DFT results

Crystal; Symmetry; Theory; Result
Ba5Ac2Nb16O40; Pm; r2SCAN; formation energy per atom -3.01 eV atom⁻¹
AuCo2NaO4; P-6m2, no. 187; r²SCAN+U; "volumetric mass density 8.15 g/cm³; energy relative to competing phases 31 meV/atom"